DFT results

shorted FeCAP made of (001)-oriented Pca21 Hf0.5Zr0.5O2 and W(110) electrodes, 8 cation planes thick, ordered alloy, bcc W strained to fit the film, abrupt single-domain model, polarization counted from cubic fluorite, with 1/2 F added for each outermost cation at its top interface, polarized toward the top interface, at the interface that the polarization points away from; r2SCAN+rVV10 (remark: not checked against measurements); 2D density of O(film)···W(electrode) close contacts: 18.9 per nm²; shortest distance from a film oxygen atom to an electrode tungsten atom: 2.06 Å; avg. contact length, film O to electrode W: 2.17 Å; 2D density of Zr(film)···W(electrode) close contacts: 13.9 per nm²; shortest distance from a film zirconium atom to an electrode tungsten atom: 2.95 Å; avg. contact length, film Zr to electrode W: 3.42 Å